Computed values

1. RuSe2 (P2_1/m): HSE06 theoretical band gap energy Eg of the free-standing monolayer 1.68 eV
2. GeSe (Pnma): HSE06 theoretical band gap energy Eg of the free-standing monolayer 1.92 eV
3. Co3CrO8 (C2/m): HSE06 theoretical band gap energy Eg of the free-standing monolayer 2.13 eV
4. AlS (R-3m): r2SCAN+rVV10 theoretical band gap energy Eg of the free-standing monolayer 2.42 eV, theoretical minimum vertical band gap of the free-standing layer 3.03 eV